DFT results

ordered Hg0.4Cd0.6Se0.8Te0.2 (Imm2), +2% biaxial strain in the (100) plane by HSE06 => calculated electronic band gap 0.49 eV
CoRu8Nb2Ta (Cm) by r²SCAN => mean density of states in a window of roughly ±0.4 eV centred on E_F 1.086 states/eV per atom
In9Ir2Ba (P6/mmm) by r²SCAN => E_f -0.39 eV per atom
Cd3Zn2Se2Te3 (Imm2) by PET-OMat-S (machine-learned potential) => E_f -0.52 eV per atom
AlTiO3 (Pnma), +4.5% biaxial strain in the (001) plane by SCAN => net magnetization 0.20 μB per atom
C8H18N2O4 (C2/m) by GLLB-SC (remark: doubtful) => hole effective mass (harmonic mean over directions) 3.881 m_0
Au4Ni (I4/mmm) by HSE06 => calculated electronic band gap 0.00 eV
AuFeAs4 (P2/m) by r²SCAN => calculated electronic band gap 0.00 eV